Calculated properties

Formula  Space group  Case  Theory  Result
tetragonal Mg5InGa  P4/mmm, no. 123  wavelength: 250, thickness: 10  GGA-PBEsol  CIELAB b* -1; CIELAB chroma 2; solar absorptance of a flat surface 25 %; daylight transmittance at a film thickness of 10 nm 11 %; spectral bandwidth of optical hyperbolicity 0.00 eV; reflectance difference between polarizations at 250 nm 2 points
rhombohedral Li6Cu8Cd15  R-3m, no. 166  wavelength: 633, thickness: 10  r²SCAN  CIELAB b* 23; CIELAB chroma 24; solar absorptance of a flat surface 19 %; daylight transmittance at a film thickness of 10 nm 51 %; spectral bandwidth of optical hyperbolicity 0.00 eV; reflectance difference between polarizations at 633 nm 3 points
trigonal NbMo5  P-3m1, no. 164  wavelength: 633, thickness: 10  r²SCAN  CIELAB b* 0.00; CIELAB chroma 1; solar absorptance of a flat surface 33 %; daylight transmittance at a film thickness of 10 nm 14 %; spectral bandwidth of optical hyperbolicity 0.00 eV; reflectance difference between polarizations at 633 nm 1 points
hexagonal BaPtP  P6_3/mmc, no. 194  wavelength: 633, thickness: 10  r²SCAN  CIELAB b* 19; CIELAB chroma 20; solar absorptance of a flat surface 48 %; visible light transmittance of a 10 nm thick film 57 %; spectral bandwidth of optical hyperbolicity 0.82 eV
tetragonal Cs2Mg4In2P3  I4/mmm, no. 139  wavelength: 633, thickness: 10  r²SCAN  CIELAB b* 37; CIELAB chroma 43; solar absorptance of a flat surface 51 %; visible light transmittance of a 10 nm thick film 86 %; spectral bandwidth of optical hyperbolicity 1.89 eV
LiCu2Si2  I4/mmm  wavelength: 800, thickness: 10  GGA-PBEsol  CIELAB b* 16; CIELAB chroma 16; solar absorptance of a flat surface 33 %; daylight transmittance at a film thickness of 10 nm 45 %; spectral bandwidth of optical hyperbolicity 0.00 eV; reflectance difference between polarizations at 800 nm 5 points
trigonal CaMg4B  P-3m1, no. 164  wavelength: 633, thickness: 10  GGA-PBEsol  CIELAB b* 2; CIELAB chroma 2; solar absorptance of a flat surface 12 %; daylight transmittance at a film thickness of 10 nm 36 %; spectral bandwidth of optical hyperbolicity 0.00 eV; reflectance difference between polarizations at 633 nm 2 points
orthorhombic LiCaCd  Imm2, no. 44  wavelength: 633, thickness: 10  GGA-PBEsol  CIELAB b* 10; CIELAB chroma 10; solar absorptance of a flat surface 24 %; daylight transmittance at a film thickness of 10 nm 54 %; spectral bandwidth of optical hyperbolicity 0.00 eV; reflectance difference between polarizations at 633 nm 4 points
cubic ScMgAu2  Fm-3m, no. 225  wavelength: 633, thickness: 10  GGA-PBEsol  CIELAB b* 12; CIELAB chroma 12; solar absorptance of a flat surface 30 %; daylight transmittance at a film thickness of 10 nm 47 %; spectral bandwidth of optical hyperbolicity 0.00 eV; reflectance difference between polarizations at 633 nm 0 points
tetragonal CaPd2Ga2  I4/mmm, no. 139  wavelength: 633, thickness: 10  GGA-PBEsol  CIELAB b* 17; CIELAB chroma 17; solar absorptance of a flat surface 25 %; daylight transmittance at a film thickness of 10 nm 45 %; spectral bandwidth of optical hyperbolicity 0.00 eV; reflectance difference between polarizations at 633 nm 7 points
monoclinic AgBr2  C2/m, no. 12  wavelength: 700, thickness: 10  r²SCAN  CIELAB b* 13; CIELAB chroma 14; solar absorptance of a flat surface 62 %; daylight transmittance at a film thickness of 10 nm 77 %; spectral bandwidth of optical hyperbolicity 1.10 eV; reflectance difference between polarizations at 700 nm 55 points
Ba2Cd  I4/mmm  wavelength: 633, thickness: 10  r²SCAN  CIELAB b* 8; CIELAB chroma 9; solar absorptance of a flat surface 43 %; daylight transmittance at a film thickness of 10 nm 53 %; spectral bandwidth of optical hyperbolicity 0.00 eV; reflectance difference between polarizations at 633 nm 10 points
rhombohedral MgHf2N3  R3m, no. 160  wavelength: 633, thickness: 10  GGA-PBEsol  CIELAB b* 6; CIELAB chroma 10; solar absorptance of a flat surface 58 %; daylight transmittance at a film thickness of 10 nm 41 %; spectral bandwidth of optical hyperbolicity 1.11 eV; reflectance difference between polarizations at 633 nm 24 points
orthorhombic CaMg2Ag  Cmcm, no. 63  wavelength: 350, thickness: 10  GGA-PBEsol  CIELAB b* -5; CIELAB chroma 6; solar absorptance of a flat surface 22 %; daylight transmittance at a film thickness of 10 nm 29 %; spectral bandwidth of optical hyperbolicity 0.00 eV; reflectance difference between polarizations at 350 nm 10 points
orthorhombic LiInGa  Pmma, no. 51  wavelength: 250, thickness: 10  GGA-PBEsol  CIELAB b* -1; CIELAB chroma 2; solar absorptance of a flat surface 26 %; daylight transmittance at a film thickness of 10 nm 10 %; spectral bandwidth of optical hyperbolicity 0.00 eV; reflectance difference between polarizations at 250 nm 2 points
SrIn4  I4/mmm  wavelength: 633, thickness: 10  GGA-PBEsol  CIELAB b* -4; CIELAB chroma 5; solar absorptance of a flat surface 33 %; daylight transmittance at a film thickness of 10 nm 12 %; spectral bandwidth of optical hyperbolicity 0.20 eV; reflectance difference between polarizations at 633 nm 2 points
tetragonal Mg8Mo5Pd7  P4/mmm, no. 123  wavelength: 633, thickness: 10  GGA-PBEsol  CIELAB b* 8; CIELAB chroma 8; solar absorptance of a flat surface 32 %; daylight transmittance at a film thickness of 10 nm 27 %; spectral bandwidth of optical hyperbolicity 0.00 eV; reflectance difference between polarizations at 633 nm 11 points
FeNiP2  P21/m  wavelength: 633, thickness: 10  GGA-PBEsol  CIELAB b* 4; CIELAB chroma 4; solar absorptance of a flat surface 51 %; daylight transmittance at a film thickness of 10 nm 27 %; spectral bandwidth of optical hyperbolicity 0.00 eV; reflectance difference between polarizations at 633 nm 4 points
tetragonal Sc2TiIrPt2  P4mm, no. 99  wavelength: 633, thickness: 10  GGA-PBEsol  CIELAB b* 5; CIELAB chroma 8; solar absorptance of a flat surface 41 %; daylight transmittance at a film thickness of 10 nm 38 %; spectral bandwidth of optical hyperbolicity 0.00 eV; reflectance difference between polarizations at 633 nm 7 points
cubic NaRe2O6  Fm-3m, no. 225  wavelength: 633, thickness: 10  r²SCAN  CIELAB b* 80; CIELAB chroma 82; solar absorptance of a flat surface 20 %; visible light transmittance of a 10 nm thick film 92 %; spectral bandwidth of optical hyperbolicity 0.00 eV
tetragonal CaNi2Al2  I4/mmm, no. 139  wavelength: 555, thickness: 10  GGA-PBEsol  CIELAB b* 9; CIELAB chroma 9; solar absorptance of a flat surface 30 %; daylight transmittance at a film thickness of 10 nm 33 %; spectral bandwidth of optical hyperbolicity 0.00 eV; reflectance difference between polarizations at 555 nm 6 points
hexagonal CaPdP  P-6m2, no. 187  wavelength: 800, thickness: 10  GGA-PBEsol  CIELAB b* -1; CIELAB chroma 2; solar absorptance of a flat surface 47 %; daylight transmittance at a film thickness of 10 nm 49 %; spectral bandwidth of optical hyperbolicity 0.43 eV; reflectance difference between polarizations at 800 nm 36 points
MgPdPt3In3  R-3m  wavelength: 633, thickness: 10  GGA-PBEsol  CIELAB b* 2; CIELAB chroma 4; solar absorptance of a flat surface 31 %; daylight transmittance at a film thickness of 10 nm 36 %; spectral bandwidth of optical hyperbolicity 0.00 eV; reflectance difference between polarizations at 633 nm 5 points
hexagonal Li5Hg3  P6_3/mcm, no. 193  wavelength: 633, thickness: 10  GGA-PBEsol  CIELAB b* 5; CIELAB chroma 6; solar absorptance of a flat surface 18 %; daylight transmittance at a film thickness of 10 nm 43 %; spectral bandwidth of optical hyperbolicity 0.00 eV; reflectance difference between polarizations at 633 nm 3 points
tetragonal Na2Sr2Tl  I4/mmm, no. 139  wavelength: 633, thickness: 10  GGA-PBEsol  CIELAB b* 12; CIELAB chroma 12; solar absorptance of a flat surface 30 %; daylight transmittance at a film thickness of 10 nm 59 %; spectral bandwidth of optical hyperbolicity 0.00 eV; reflectance difference between polarizations at 633 nm 3 points
tetragonal MgHgIn  P4mm, no. 99  wavelength: 300, thickness: 10  GGA-PBEsol  CIELAB b* 0.00; CIELAB chroma 1; solar absorptance of a flat surface 11 %; daylight transmittance at a film thickness of 10 nm 18 %; spectral bandwidth of optical hyperbolicity 0.00 eV; reflectance difference between polarizations at 300 nm 4 points
CsCl-type CaTl  -  wavelength: 555, thickness: 10  GGA-PBEsol  CIELAB b* -4; CIELAB chroma 11; solar absorptance of a flat surface 28 %; daylight transmittance at a film thickness of 10 nm 41 %; spectral bandwidth of optical hyperbolicity 0.00 eV; reflectance difference between polarizations at 555 nm 0 points
H-phase Ti2AlC  -  wavelength: 800, thickness: 10  GGA-PBEsol  CIELAB b* -3; CIELAB chroma 4; solar absorptance of a flat surface 49 %; daylight transmittance at a film thickness of 10 nm 27 %; spectral bandwidth of optical hyperbolicity 0.00 eV; reflectance difference between polarizations at 800 nm 3 points
Ca3Ni2  I4/mmm  wavelength: 633, thickness: 10  r²SCAN  CIELAB b* 8; CIELAB chroma 10; solar absorptance of a flat surface 44 %; daylight transmittance at a film thickness of 10 nm 48 %; spectral bandwidth of optical hyperbolicity 0.00 eV; reflectance difference between polarizations at 633 nm 3 points
SrMgPd  P4/nmm  wavelength: 800, thickness: 10  GGA-PBEsol  CIELAB b* 8; CIELAB chroma 10; solar absorptance of a flat surface 33 %; daylight transmittance at a film thickness of 10 nm 44 %; spectral bandwidth of optical hyperbolicity 0.00 eV; reflectance difference between polarizations at 800 nm 0 points
orthorhombic LiMgGe  Pmmn, no. 59  wavelength: 250, thickness: 10  GGA-PBEsol  CIELAB b* -8; CIELAB chroma 9; solar absorptance of a flat surface 43 %; daylight transmittance at a film thickness of 10 nm 15 %; spectral bandwidth of optical hyperbolicity 1.29 eV; reflectance difference between polarizations at 250 nm 8 points
monoclinic Sb5Te4  C2/m, no. 12  wavelength: 633, thickness: 10  GGA-PBEsol  CIELAB b* 0.00; CIELAB chroma 0.00; solar absorptance of a flat surface 24 %; daylight transmittance at a film thickness of 10 nm 12 %; spectral bandwidth of optical hyperbolicity 0.67 eV; reflectance difference between polarizations at 633 nm 6 points